crystal, method, remark, result
bilayer of CrPS₃, r2SCAN+rVV10, this method failed a lab check: work of separation, work of adhesion 0.265 J/m²
ruthenium aluminide (110)–1L-α-In₂Se₃ (octahedral indium down) interface, r2SCAN+rVV10, the sheet didn't stay whole, unrelaxed W_sep 2.94 J/m²; interlayer distance 2.05 Å; contact work function 4.83 eV; vacuum level shift on adding the 2D layer -0.683 eV